PBEsol on HSE06 geometries predicts that the Al$_{\mathrm{Zr}}$–F$_{\mathrm{i}}$ center in baddeleyite (zirconium dioxide) (charge -1, spin 1/2, about C1 symmetry, nucleus: Zr with 8 O at 2.05 to 2.36 Å, 2.23 Å from the atom with the most spin) (remark: this charge is never the stable one) has a ⁹¹Zr quadrupole coupling constant C$_Q$ of 24.0 MHz and a Voronoi spin population of the atom of -0.011 electrons. PBEsol on HSE06 geometries gives Mg on Hf's site next to Ta on Hf's site in HfZrO4 (Pc) (polar orthorhombic phase, Hf and Zr in alternate (001) planes, charge 0, spin 1/2, about C1 symmetry, nucleus: Zr with 7 O at 2.02 to 2.28 Å, 2.28 Å from the atom with the most spin) a ⁹¹Zr quadrupole coupling constant C$_Q$ of -30.4 MHz and a Voronoi spin population of the atom of -0.009 electrons.